formula & symmetry & system & functional & density of states within about 0.4 eV of the Fermi level [states/eV per atom] \\
\hline
Sc$_{4}$Ru$_{3}$Si & P4/mmm, #123 & - & PBEsol & 0.540 \\
LaAuBi$_{2}$ & P4/nmm, #129 & - & r2SCAN & 0.380 \\
PtZn3 & Pm-3m & - & r2SCAN+D3(BJ) & 0.268 \\
HfZrTiN$_{3}$ & P2/m, #10 & - & r2SCAN & 0.341 \\
TaIr & Pmma & - & rVV10 & 0.778 \\
hexagonal close-packed elemental ruthenium & - & vanadium at a substitutional site, with 4.17% vanadium & r2SCAN & 0.801 \\
B2 CoGa & - & point defect $\mathrm{Ca_{Ga}}$, with 12.5% calcium & r2SCAN & 0.467 \\
TaPd & P4/nmm, #129 & point defect $\mathrm{Bi_{Pd}}$, sublattice concentration 1/16 & BEEF-vdW & 0.708 \\